With HSE06, we obtain for Cu4ZnAl in C2/m an E_form of -0.15 eV atom⁻¹.